First-principles data

NASICON-type rubidium zirconium phosphate, H_i
functional: DD-RSH-CAM
(−1/+1) thermodynamic transition level above the valence band edge: 6.28 eV
(−1/+1) thermodynamic transition level below the conduction band edge: 2.67 eV

monoclinic strontium orthogermanate (P21/c, monoclinic), H_i
functional: r²SCAN with HSE06 band edges
(−1/+1) thermodynamic transition level above the valence band edge: 3.97 eV
(−1/+1) thermodynamic transition level below the conduction band edge: 1.55 eV